With r²SCAN on HSE06 geometries, we obtain for the (Se_Si + Te_Si) complex in diamond cubic Si (Fd-3m, #227) (charge +1, spin 1/2, about C3v symmetry, nucleus: Si with 4 Si at 2.34 to 2.36 Å, 5.79 Å from the atom with the most spin, mean of 3 alike) (remark: probably depends on the cell's size; sensitive to the k-mesh) a Voronoi spin population of the atom of 0.005 electrons.

With r²SCAN on HSE06 geometries, we obtain for the (Fe_Ga + P_N) complex in wurtzite GaN (P6_3mc, #186) (charge +1, spin 2, about C3v symmetry, nucleus: Ga with 3 N at 1.92 to 1.93 Å and 1 P at 2.26 Å, 3.71 Å from the atom with the most spin, mean of 3 alike) (remark: may be spin-contaminated) a nuclear quadrupole coupling constant (NQCC) of gallium-69 of 17.4 MHz and a Voronoi spin population of the atom of 0.015 electrons.

With PBE0-D4//rev-vdW-DF2, we obtain for solid Fe(tmeda)(hfac)2 (molecular crystal, space group C2/c, 2 formula units per primitive cell) (remark: the same calculation in rev-vdW-DF2 missed its lab check on differences between like compounds) a heat of sublimation at 298 K of 97.9 kJ/mol.

Calculations on the reaction Ru(cymene)(tmm)* → Ru(cymene)* + tmm* on Ru(0001) precovered with 5.0 O per nm² (1.59 nm² cell, cymene: p-cymene, tmm: trimethylenemethane) with harmonic transition-state theory on r²SCAN+rVV10//rev-vdW-DF2 (remark: the same calculation in rev-vdW-DF2 missed its lab check on clean surfaces' barriers; the path may rise further; any barrier to entering the layer is left out; only an estimate, as no saddle converged; may be too fast, as any rise to the separated fragments isn't counted) yield a log10 of the reactive sticking coefficient at 300 °C, neglecting site blocking by the layer of -1.4.

With DFT (PBEsol), we obtain for the (Cl_O + V_O) complex in quartz-type GeO2 (in the lowest form on its migration path) (remark: the pair may not be bound; a rival form or path lies close; depends on the cell's size; not checked against measurements) an algebraically smallest eigenvalue of P_ij, the elastic dipole tensor, in the +3 charge state with E_F at the valence-band edge (positive if the crystal expands) of -7.4 eV, an intermediate principal value of the elastic dipole tensor (positive = expansive) for charge state +3, Fermi level at the VBM of 4.6 eV and a maximum eigenvalue of the elastic dipole tensor P_ij for q = +3 and E_F = E_VBM (positive = expansive) of 6.0 eV.

Calculations on Mg_5/SiO2(101) (α-cristobalite, 2.4 OSiMe3 nm⁻², 2.4 OH nm⁻²) (unreacted with the surface) with rev-vdW-DF2 (remark: the same calculation in r2SCAN+rVV10 missed its lab check; may include a change of the surface itself; an atom lies within the surface; rests on an intact structure that is metastable against reacting with the surface; the flat form isn't level) yield an energy change on going from the flat-lying to the heaped or upright form of -0.60 eV.

Calculations on the aqueous conversion of [MoO(C2O4)(OH)(H2O)2] (distorted octahedral, doublet, ligand bound by 2 carboxyl O) to [MoO(C2HO4)(OH)2(H2O)2] (octahedral, doublet, ligand bound by 1 carboxyl O, protonated at carboxyl O) (balanced by liquid water; ligand, in any protonation state: oxalate) with r²SCAN-D4/SMD//B3LYP-D4 with no outer waters (remark: not checked against measurements) yield a change in standard Gibbs free energy at 25 °C of 24.5 kJ/mol.

Calculations on a free-standing (001) film of 10 cation layers cut from rutile (P42/mnm) TiO2 (2×2 cell, with 4 × (O replaced by 2 F) on each face per 84 Å² cell) with one-shot HSE06 on r²SCAN+rVV10 orbitals and geometries (remark: not checked against measurements; one-shot gaps come out too wide in this compound; the k-mesh can miss a band edge) yield an electron affinity (EA) based on the bulk conduction band edge, averaged over the top and bottom surfaces of 5.50 eV.

Calculations on an In atom (bonded to 6 O; 3.83 Å from the defect) (the lower in shift of 2 such) at an O vacancy holding one H (charge +1; as H on metal; the missing O was bonded to 2 In and 1 Zn; nearest metals Zn at 1.9 Å, In at 2.2 Å, In at 2.6 Å, Zn at 2.7 Å and In at 3.3 Å) in indium zinc oxide (amorphous, 5 In per 1 Zn) with DFT (r2SCAN) (remark: not checked against measurements; a learned potential made the glass; includes a lasting rearrangement of the glass; without the cell's charged background, about 0.2 eV higher per unit of positive charge; with the core hole its sign may differ) yield an initial-state In 1s core-level binding energy shift relative to the In average in the defect-free film of -0.38 eV and an initial-state contribution to the In 1s binding energy shift, referenced to the same atom with no defect present of 0.04 eV.

With r²SCAN+rVV10, we obtain for a surface Hf atom (bonded to 7 O; 1.6 Å below the adsorbate-free surface's top heavy atom) beside intact adsorbed SiH2(NMe2)2 on monoclinic HfO2(-111) hydroxylated to 2.3 bridged and 2.3 terminal OH groups/nm² (coverage 0.76 per nm²) (remark: a bond of the surface opens) a smallest bonded Hf–O distance of 2.01 Å and a longest Hf–O bond length of 2.26 Å.

With rev-vdW-DF2, we obtain for a cluster of 4 Bi atoms on the bare MgO(100) surface (unreacted with the surface) (remark: the same calculation in r2SCAN+rVV10 missed its lab check) an energy change on going from the flat-lying to the heaped or upright form of -1.54 eV.

With r²SCAN molecular dynamics, we obtain for the recoil ejection of Si from the surface of bare Si0.5Ge0.5(100), with buckled dimers (p(2×2)) (kick along the outward normal to the Si atom, which has 3 Si-Ge and 1 Si-Si bonds to the surface and lies 1.55 Å below the highest atom, 1.22 nm² cell at 0 K, one trajectory after a recoil of 9.686 eV) an increase in potential energy at t = 6.72 fs of 1.02 eV, an increase in potential energy at t = 14.07 fs of 2.65 eV, an increase in potential energy at t = 20.79 fs of 3.20 eV, an increase in potential energy at t = 29.3 fs of 3.52 eV, an increase in potential energy at t = 38.2 fs of 4.20 eV and an increase in potential energy at t = 49.73 fs of 5.39 eV.